DFT results

r2SCAN run on amorphous In-Ga-Zn-O (In:Ga:Zn = 5:1:3), defects: none (remark: such values missed their lab check; a learned potential made the glass) finished: mean size of the quadrupole coupling C_Q of ⁶⁷Zn (highest of 4 quenched samples) = 21.9 MHz, scatter (1σ) of the mean size of the quadrupole coupling C_Q of ⁶⁷Zn (over 4 quenched samples) = 1.0 MHz, mean size of the quadrupole coupling C_Q of ⁷¹Ga (mean over 4 quenched samples) = 15.1 MHz, mean size of the quadrupole coupling C_Q of ⁷¹Ga (lowest of 4 quenched samples) = 14.3 MHz, mean size of the quadrupole coupling C_Q of ⁷¹Ga (highest of 4 quenched samples) = 16.7 MHz, scatter (1σ) of the mean size of the quadrupole coupling C_Q of ⁷¹Ga (over 4 quenched samples) = 1.1 MHz
r2SCAN with semicore states run on amorphous In-Ga-Zn-O (In:Ga:Zn = 1:3:2), 24 Zn atoms, sample 3, generated by quenching, no defect introduced (remark: such values missed their lab check; a learned potential made the glass) finished: absolute zinc-67 quadrupolar coupling C_Q averaged over all zinc atoms = 23.1 MHz, mean absolute ⁶⁷Zn quadrupolar coupling constant C_Q over the 15 sites coordinated by 4 O atoms = 22.0 MHz, mean absolute ⁶⁷Zn quadrupolar coupling constant C_Q over the 7 sites coordinated by 5 O atoms = 17.8 MHz
LAK on r2SCAN geometries run on amorphous InGaZnO4 (cooled at 270 K/ps), 24 Zn atoms, defect-free, quenched sample 2 (remark: such values missed their lab check; a learned potential made the glass) finished: absolute zinc-67 quadrupolar coupling C_Q averaged over all zinc atoms = 26.5 MHz, mean absolute ⁶⁷Zn quadrupolar coupling constant C_Q over the 19 sites coordinated by 4 O atoms = 24.6 MHz, mean absolute ⁶⁷Zn quadrupolar coupling constant C_Q over the 3 sites coordinated by 5 O atoms = 22.3 MHz
HSE06 on r2SCAN geometries run on amorphous In-Ga-Zn-O (In:Ga:Zn = 1:3:6), defects: none (remark: such values missed their lab check; a learned potential made the glass) finished: mean size of the quadrupole coupling C_Q of ⁶⁷Zn (highest of 4 quenched samples) = 25.1 MHz, scatter (1σ) of the mean size of the quadrupole coupling C_Q of ⁶⁷Zn (over 4 quenched samples) = 1.2 MHz, mean size of the quadrupole coupling C_Q of ⁷¹Ga (mean over 4 quenched samples) = 17.3 MHz, mean size of the quadrupole coupling C_Q of ⁷¹Ga (lowest of 4 quenched samples) = 15.0 MHz, mean size of the quadrupole coupling C_Q of ⁷¹Ga (highest of 4 quenched samples) = 19.8 MHz, scatter (1σ) of the mean size of the quadrupole coupling C_Q of ⁷¹Ga (over 4 quenched samples) = 2.3 MHz
HSE06 on r2SCAN geometries run on amorphous In-Ga-Zn-O (In:Ga:Zn = 4:2:3), 24 Zn atoms, sample 5, generated by quenching, no defect introduced (remark: such values missed their lab check; a learned potential made the glass) finished: absolute zinc-67 quadrupolar coupling C_Q averaged over all zinc atoms = 21.4 MHz, mean absolute ⁶⁷Zn quadrupolar coupling constant C_Q over the 19 sites coordinated by 4 O atoms = 21.9 MHz, mean absolute ⁶⁷Zn quadrupolar coupling constant C_Q over the 5 sites coordinated by 5 O atoms = 19.4 MHz
r2SCAN with semicore states run on amorphous gallium-zinc oxide (1:1 Ga:Zn), 36 Zn atoms, sample 2, generated by quenching, no defect introduced (remark: such values missed their lab check; a learned potential made the glass) finished: absolute zinc-67 quadrupolar coupling C_Q averaged over all zinc atoms = 23.4 MHz, mean absolute ⁶⁷Zn quadrupolar coupling constant C_Q over the 30 sites coordinated by 4 O atoms = 22.9 MHz, mean absolute ⁶⁷Zn quadrupolar coupling constant C_Q over the 5 sites coordinated by 5 O atoms = 21.8 MHz
r2SCAN with semicore states run on amorphous In-Ga-Zn oxide (In:Ga:Zn = 2:2:1), defect-free (remark: such values missed their lab check; a learned potential made the glass) finished: mean size of the quadrupole coupling C_Q of ⁶⁷Zn (highest of 8 quenched samples) = 25.6 MHz, scatter (1σ) of the mean size of the quadrupole coupling C_Q of ⁶⁷Zn (over 8 quenched samples) = 2.4 MHz, mean size of the quadrupole coupling C_Q of ⁷¹Ga (mean over 8 quenched samples) = 17.5 MHz, mean size of the quadrupole coupling C_Q of ⁷¹Ga (lowest of 8 quenched samples) = 16.3 MHz, mean size of the quadrupole coupling C_Q of ⁷¹Ga (highest of 8 quenched samples) = 18.6 MHz, scatter (1σ) of the mean size of the quadrupole coupling C_Q of ⁷¹Ga (over 8 quenched samples) = 0.7 MHz
r2SCAN with semicore states run on amorphous In-Ga-Zn-O (In:Ga:Zn = 1:1:4), defects: none (remark: such values missed their lab check; a learned potential made the glass) finished: mean size of the quadrupole coupling C_Q of ⁶⁷Zn (highest of 4 quenched samples) = 22.3 MHz, scatter (1σ) of the mean size of the quadrupole coupling C_Q of ⁶⁷Zn (over 4 quenched samples) = 1.6 MHz, mean size of the quadrupole coupling C_Q of ⁷¹Ga (mean over 4 quenched samples) = 16.5 MHz, mean size of the quadrupole coupling C_Q of ⁷¹Ga (lowest of 4 quenched samples) = 15.2 MHz, mean size of the quadrupole coupling C_Q of ⁷¹Ga (highest of 4 quenched samples) = 17.2 MHz, scatter (1σ) of the mean size of the quadrupole coupling C_Q of ⁷¹Ga (over 4 quenched samples) = 0.9 MHz
r2SCAN run on amorphous gallium-zinc oxide (1:5 Ga:Zn), 60 Zn atoms, sample 2, generated by quenching, no defect introduced (remark: such values missed their lab check; a learned potential made the glass) finished: absolute zinc-67 quadrupolar coupling C_Q averaged over all zinc atoms = 22.4 MHz, mean absolute ⁶⁷Zn quadrupolar coupling constant C_Q over the 4 sites coordinated by 3 O atoms = 53.5 MHz, mean absolute ⁶⁷Zn quadrupolar coupling constant C_Q over the 50 sites coordinated by 4 O atoms = 20.6 MHz, mean absolute ⁶⁷Zn quadrupolar coupling constant C_Q over the 6 sites coordinated by 5 O atoms = 16.5 MHz
r2SCAN run on amorphous gallium-zinc oxide (5:1 Ga:Zn), 12 Zn atoms, sample 1, generated by quenching, no defect introduced (remark: such values missed their lab check; a learned potential made the glass) finished: absolute zinc-67 quadrupolar coupling C_Q averaged over all zinc atoms = 21.5 MHz, mean absolute ⁶⁷Zn quadrupolar coupling constant C_Q over the 7 sites coordinated by 4 O atoms = 23.8 MHz, mean absolute ⁶⁷Zn quadrupolar coupling constant C_Q over the 5 sites coordinated by 5 O atoms = 18.2 MHz